First-principles data

With r2SCAN-D4//ωB97X-D3(BJ), we obtain for the reactant complex of the gas-phase ligand exchange Sc(Me-amd)Cp2 + BH3 → ScHCp2 + BH2N(C(CH3)(NCH3))(CH3) (singlet; Me-amd: N,N'-dimethylacetamidinate) (remark: not checked against measurements) a ΔH(298 K) relative to separated reactants of -99.4 kJ/mol.

With hybrid DFT (HSE06), we obtain for the (Va_N–Mg_Al) defect complex in w-aluminum nitride (charge +1, spin 1/2, about Cs symmetry, nucleus: N with 4 Al at 1.85 to 1.91 Å, 1.85 Å from the atom with the most spin, mean of 2 alike) an isotropic hyperfine parameter A_iso of ¹⁴N of 5.79 MHz, a ¹⁴N anisotropic hyperfine constant b (A∥ = a + 2b) of 1.71 MHz, a ¹⁴N nuclear quadrupole coupling constant of 0.46 MHz, an asymmetry parameter of the electric-field-gradient (EFG) tensor of 0.25, an atomic spin population (Voronoi partitioning) of 0.032 electrons and a s-orbital spin population in the atom's PAW sphere of 0.002 electrons.

With LAK ΔSCF on r2SCAN geometries, we obtain for a Ga atom (with a share of the trapped electrons; neighbours O at 1.83, 1.87 and 1.92 Å; nearest metal Zn at 2.48 Å; 1.68 Å from the defect) at an O vacancy (charge 0; the missing O was bonded to 1 Ga and 2 Zn; nearest metals Zn at 1.4 Å, Ga at 1.7 Å, Zn at 1.9 Å, Ga at 3.1 Å and Ga at 3.4 Å) in amorphous Ga-Zn oxide (Ga:Zn = 1:1) (remark: not checked against measurements; a learned potential made the glass) a Ga 2p core-level binding energy shift relative to the Ga average in the defect-free film of -0.44 eV.

Calculations on the reaction Cu* + Cl* + CH3OH(g) → Cu vacancy + Cu(OCH3)(g) + HCl(g) at a top Cu atom (originally bonded to 3 Cl) on CuCl (110) (1.60 nm^2 surface supercell) with r2SCAN+rVV10 (remark: this method missed its lab check on which materials etch; the whole slab distorted, so it may not be the real surface) yield an overall reaction energy, normalized per atom removed of 4.33 eV.

With RPBE, we obtain for Sb at the coincidence interface of Cu(111) with Ti-terminated TiN(111) (one solute atom per 0.66 nm², matched at 4:3 surface cells, rotated by 30°, TiN strained by -2.4% and -2.4%) (remark: the same calculation in r2SCAN missed its lab check; an idealized interface, with no sites tried inside the TiN; the conductor would break within itself first) a solute-induced change in the work of separation per solute atom in the Rice-Wang model, solute on the TiN side after fracture (negative = embrittling) of -1.84 eV.

Calculations on gaseous RuO(OH) (name: hydroxooxoruthenium) with binary-encounter-Bethe (BEB) theory on G0W0 levels//ωB97X-D3(BJ) (remark: not checked against measurements; a ground state's spin is unsure) yield a total ionization cross section at an incident electron energy of 70 eV of 9.53 Å², a total ionization cross section at an incident electron energy of 100 eV of 9.55 Å², a total ionization cross section at an incident electron energy of 200 eV of 8.03 Å², a total ionization cross section at an incident electron energy of 500 eV of 4.96 Å² and a total ionization cross section at an incident electron energy of 1000 eV of 3.07 Å².

With LAK on r2SCAN geometries, we obtain for a Zn atom (neighbours O at 1.92, 1.95, 1.95 and 2.05 Å; nearest metal Ga at 3.06 Å; 5.05 Å from the defect) at an O vacancy holding one H (charge 0; as H on metal; the missing O was bonded to 4 Zn; nearest metals Zn at 2.0 Å, Zn at 2.0 Å, Zn at 2.1 Å, Zn at 2.3 Å and Zn at 3.5 Å) in amorphous oxide of Ga and Zn in the atomic ratio 1:5 (remark: not checked against measurements; a learned potential made the glass; it may ionize in a larger cell; the isotropic part lacks core polarization; this form is never the stable one in HSE06) a ⁶⁷Zn isotropic hf coupling of 14.2 MHz, a ⁶⁷Zn hyperfine coupling Axx (smallest-magnitude principal value) of 13.3 MHz, a ⁶⁷Zn hyperfine principal value (intermediate in magnitude) of 13.7 MHz and a largest-magnitude ⁶⁷Zn A-tensor principal component of 15.6 MHz.

Calculations on vacancy-assisted In migration in cubic ZrC (zirconium carbide) in Fm-3m, no. 225 (substituting for C, as a complex with a vacant C site) with DFT (r2SCAN) yield a local magnetic moment on In in the most stable configuration of 0 Bohr magnetons, a relaxation volume Ω_rel of the lowest-energy state of 19.8 Å³, a shortest In–Zr interatomic distance in the most stable configuration of 2.60 Å and a shortest In–C interatomic distance in the most stable configuration of 3.29 Å.